[r2SCAN meta-GGA] copper(I) hexafluorophosphate (CuPF6) in R-3: volume = 11.7 Å^3/atom
[r2SCANh] Ag15Pd2Ir15S32 in Pm: volume = 19.5 Å^3/atom
[r2SCAN meta-GGA] MgCu2Si2 in I4/mmm: volume = 14.9 Å^3/atom
[r2SCAN+rVV10] Li3Pd4Sc3Te14 in P3m1: volume = 25.2 Å^3/atom
[r2SCAN+rVV10] gadolinium oxyorthosilicate (Gd2SiO5) in P2_1/c: volume = 12.8 Å^3/atom
[r2SCAN meta-GGA] ScRe3Al6B2 in P6/mmm: volume = 14.0 Å^3/atom
[r2SCAN+rVV10] Cs2SnSeS2 in C2/m: volume = 36.7 Å^3/atom
[r2SCAN meta-GGA] rubidium dititanate (Rb2Ti2O5) in P-43m: volume = 20.8 Å^3/atom
[r2SCAN+U] Y5V2O12 in P-1: volume = 12.7 Å^3/atom
[r2SCAN+U] Cu2Ga4O7 in C2/m: volume = 10.9 Å^3/atom
[r2SCAN+rVV10] KMo3Te3 in P6_3/m: volume = 26.4 Å^3/atom
[DFT (PBEsol)] Pd2HfGa in P6_3/mmc: volume = 16.5 Å^3/atom